DFT results

Calculations on Mg3ZrPt4 (space group Im-3m, #229) with PBEsol yield a volume of 16.3 Å³ per atom.